Simulation summary

| Compound | Symmetry | Theory | Computed min. direct gap [eV] |
|---|---|---|---|
| Ge$_2$BiSc$_3$Te$_8$ | Pm, #6 | DFT (PBEsol) | 0.399 |